DFT results

At the the Boltzmann equation for a metal (on r2SCAN's electron-phonon coupling, with PBEsol's spin-orbit correction) level, L12 YTl₃ shows a mean free path of electrons at 300 K in r2SCAN, with any correction for spin-orbit coupling of 5.2 nm, a phonon-limited resistivity at 300 K in r2SCAN, with any correction for spin-orbit coupling of 28.22 μΩ cm, a resistivity at 300 K of a square wire 8 nm wide in r2SCAN, with any correction for spin-orbit coupling of 45.2 μΩ cm, a Drude lifetime of the electrons at 300 K of 5.47 fs, a ratio of the highest to the lowest resistivity by direction in r2SCAN, with any correction for spin-orbit coupling of 1.00 and a phonon-limited resistivity at 300 K along the best direction in r2SCAN, with any correction for spin-orbit coupling of 28.22 μΩ cm.
At the phonons alone in r2SCAN, at 300 K level, MoNi₂Rh (Pmm2, no. 25) shows a mean free path of electrons at 300 K in r2SCAN, with any correction for spin-orbit coupling of 4.8 nm and a phonon-limited resistivity at 300 K of 32.97 μΩ cm.
According to phonons alone in r2SCAN, at 300 K, Ca₂ScO₃ (Immm, no. 71) has a mean free path of electrons at 300 K in r2SCAN, with any correction for spin-orbit coupling of 6.9 nm and a phonon-limited resistivity at 300 K in r2SCAN, with any correction for spin-orbit coupling of 23.78 μΩ cm.
According to phonons alone in r2SCAN, at 300 K, LiMgIn (P6₃/mmc, no. 194) has a mean free path of electrons at 300 K in r2SCAN, with any correction for spin-orbit coupling of 9.5 nm and a phonon-limited resistivity at 300 K in r2SCAN, with any correction for spin-orbit coupling of 14.09 μΩ cm.
According to phonons alone in r2SCAN, at 300 K, LaAg₂Al₃ (P6/mmm, no. 191) has a mean free path of electrons at 300 K in r2SCAN, with any correction for spin-orbit coupling of 11.8 nm and a phonon-limited resistivity at 300 K of 17.51 μΩ cm.
According to phonons alone in r2SCAN, at 300 K, Pr₂C₂H (C2/c, no. 15) has a mean free path of electrons at 300 K in r2SCAN, with any correction for spin-orbit coupling of 5.7 nm and a phonon-limited resistivity at 300 K in r2SCAN, with any correction for spin-orbit coupling of 72.47 μΩ cm.
According to the Boltzmann equation for a metal (on r2SCAN's electron-phonon coupling, with PBEsol's spin-orbit correction), HfGe₂ (Cmcm, no. 63) has a mean free path of electrons at 300 K in r2SCAN, with any correction for spin-orbit coupling of 9.3 nm, a phonon-limited resistivity at 300 K in r2SCAN, with any correction for spin-orbit coupling of 29.34 μΩ cm, a resistivity at 300 K of a square wire 8 nm wide in r2SCAN, with any correction for spin-orbit coupling of 42.9 μΩ cm, a Drude lifetime of the electrons at 300 K in r2SCAN, with any correction for spin-orbit coupling of 13.0 fs, a ratio of the highest to the lowest resistivity by direction of 3.10 and a phonon-limited resistivity at 300 K along the best direction of 22.61 μΩ cm.
At the phonons alone in r2SCAN, at 300 K level, Y₃GeS₂ (P3̄m1, no. 164) shows a mean free path of electrons at 300 K in r2SCAN, with any correction for spin-orbit coupling of 6.3 nm and a phonon-limited resistivity at 300 K in r2SCAN, with any correction for spin-orbit coupling of 37.20 μΩ cm.